Calculated properties

PBEsol predicts that the neutral Sr vacancy (V$_{\mathrm{Sr}}$) (8-fold site) in GaSr$_3$P$_3$ in Cmce, no. 64 (28-atom simulation cell) has a computed maximum gap around the Fermi energy of 0.627 eV and a computed electronic gap between occupied and empty levels of 0.000 eV. LDA gives the (001) surface of PtGe2 in Pnnm (4.4 Å film) (remark: doubtful) a DOS near E$_F$ (about ±0.2 eV) of 0.442 states/eV per atom. PBE0@PBE predicts that the (1 0 0) surface of ZnCd$_2$S$_2$Se in I$\bar{4}$m2, no. 119 (6.1 Å thick layer) has an EA of 3.39 eV. PBE predicts that the (11$\bar{2}$0) surface of rhombohedral antimony (8.8 Å thick layer) has a surface energy γ of 0.32 J/m². PBE gives Sn$_2$GePb in P3m1, no. 156 a DOS near E$_F$ (about ±0.2 eV) of 0.208 states/eV per atom and a mean Fermi speed of 4.061 10⁵ m/s. PBEsol gives the (1 1 0) surface of HfTiCN in P4/mmm, no. 123 (6.7 Å thick layer) (remark: doubtful: it includes the strain energy of another functional's geometry) a surface energy γ of 1.87 J/m². PBEsol predicts that a neutral P-on-B antisite (site 2 of 2) in B3AlP4 in P-4m2 (32-atom cell) has a mean radial shift ⟨Δr⟩ of the defect's first neighbours (negative if inward) of 0.196 Å and a maximum change in position of a host atom of 0.197 Å. PBE+D3(BJ) predicts that the (11$\bar{2}$0) surface of AlInPAs in R3m, no. 160 (6.2 Å thick layer) has an EA of 4.75 eV. PBE gives a thin film exposing the (100) face of WTa (about 11 Å thick, with niobium in place of the outermost tantalum) a DOS near E$_F$ (about ±0.2 eV) of 1.109 states/eV per atom. HSEsol gives Al$_4$GaInN$_6$ in P3m1, no. 156 a computed maximum gap around the Fermi energy of 2.593 eV and a computed electronic gap between occupied and empty levels of 2.593 eV. PBEsol predicts that a (11-20) film of KO3Br (about 12 Å thick, with S for the outermost O) has an IP of 6.43 eV. PBE0@PBE predicts that 3C-SiC in F-43m has a computed E$_g$^dir of 6.409 eV. As measured, it has a smallest direct gap of 5.8 eV (3C, X5v-X1c critical point transition, assigned with band calculation, reflectivity).